## In2(C2O4)(SeO3)2·4H2O (P-1)
r2SCAN+rVV10 results
hole effective mass m_h* at 10° from [010]: 1.3 m_e
hole effective mass at 13° from [101]: 2.6 m_e
hole eff. mass (27° from a): 14 m_e

## Ba2MoO5 (Pna21)
r²SCAN results
effective mass of holes in the c direction: 4.9 m_e
a-axis hole effective mass: 6.5 m_e
m_h* (∥ b): 25 m_e

## La5YN6 (C2/m)
r²SCAN results
effective mass of holes in the [10−1] direction: 0.29 m_e
m_h* (∥ b): 2.3 m_e
effective mass of holes in the [101] direction: 2.3 m_e

## orthorhombic TlBr
r2SCAN+rVV10 results
effective mass of holes in the c direction: 0.34 m_e
a-axis hole effective mass: 0.56 m_e
m_h* (∥ b): 0.81 m_e
measured: TlBr (cubic, Pm-3m): hole mass 0.7 m_e (polaron)